Task: estimate the r²SCAN result for cesium incorporated on the barium sublattice (Cs_Ba) in BaCu2O2 [#141] (1 in every 6 substituted).
Answer: ΔE_sub 3.01 eV